Compound, Symmetry, Theory, "μ_h (p = 10¹⁹ cm⁻³, 300 K, AMSET) [cm2/V·s]"
K5AuI4, I4/mmm, "AMSET (r2SCAN's bands fitted to HSE06's, with spin-orbit coupling)", 1